DFT results

| Compound | Space group | Case | Functional | Result |
|---|---|---|---|---|
| ordered GaP$_{0.2}$As$_{0.8}$ | R3m, rhombohedral | biaxial ε$_{∥}$ = +2%, (0001) plane | GGA-PBE | ε$_{zz}$ (z normal to the (0001) plane) -0.813 % |
| SrTi$_{2}$SnO$_{6}$ | P4/mmm, tetragonal | under 4.5 GPa | AM05 | computed energy band gap 1.40 eV |
| ZrSnO$_{4}$ | P$\bar{4}$m2, tetragonal | - | GW (G₀W₀@PBE) | computed energy band gap 2.83 eV |
| Hg$_{2}$PbP$_{2}$ | P$\bar{4}$m2, tetragonal | under 1.5 GPa | AM05 | computed energy band gap 0.00 eV |